According to r2SCAN, WMoSi (Pmmn) has a volume of 14.9 A^3/atom.
According to HSE06, YIn3O6 (R3) has an enthalpy of formation of -2.12 eV per atom.
At the BEEF-vdW level, Li<sub>2</sub>LuBiTe<sub>4</sub> (No. 10) shows a directional harmonic mean hole mass ⟨1/m<sub>h</sub>*⟩⁻¹ of 0.303 m_e.
According to PET-OMat-S (machine-learned potential), BaScSe<sub>2</sub> (No. 166) (remark: without LO-TO splitting) has a highest-frequency Γ mode without LO–TO splitting of 203 cm-1.